DFT results

zinc-blende GaAs (F-43m), Hf on Ga's site, charge 0, spin 1/2, about D2 symmetry, nucleus: As with 4 Ga at 2.44 to 2.46 Å, 6.23 Å from the atom with the most spin, mean of 4 alike by r2SCAN on HSE06 geometries (remark: another electronic state than HSE06's) → C_Q(⁷⁵As) -5.55 MHz, spin density integrated over the atom's Voronoi cell 0.007 electrons